{"compound": "Ti5C4O2", "space_group": "P-3m1, trigonal", "system": "(0001) facet", "method": "the study of adsorption in BEEF-vdW (on RPBE's structures)", "BEEF-vdW ensemble uncertainty in the H adsorption energy [eV]": 0.17}